Calculated properties

According to r2SCAN+rVV10 with independent particles and HSE06's gap, Pd3BrCl5 [P-1] (gap: HSE06, wavelength: 2000, thickness: 500) has an ion-clamped dielectric constant within the independent-particle approximation (IPA) of 4.86. According to GGA-PBE, tetragonal TiTa2Os4IrB2 [P4/mbm, No. 127] has a net spin moment of 0.00 μB/atom. At the HSE level, Fe2Ga3S7 [P1] shows a calculated Eg of 1.95 eV. According to r2SCAN+U, KLaCoO4 [P4/nmm] has an E_form of -2.15 eV per atom. At the r²SCAN level, orthorhombic Gd2ReC2 [Pnma, No. 62] shows a V/N of 17.1 Å³ per atom. According to r²SCAN, HoGaO3 [Cmcm] has a calculated density of 8.78 g/cc. According to r²SCAN, orthorhombic Y2Mg3Ni2 [Cmmm, No. 65] has a net spin moment of 0.00 μB/atom. According to r²SCAN, Li7N2Cl [Cmcm] has a calculated density of 1.66 g/cc and a cohesive energy of 2.89 eV per atom.